According to PBEsol+DMFT, the Co3Fe4(001) surface (I4/mmm, #139) (d_slab = 9.8 Å) has a calculated band gap of 0.00 eV.
According to MS0, TlK2PO4 (I-42m, #121) has an atomic volume of 18.0 Å³ per atom.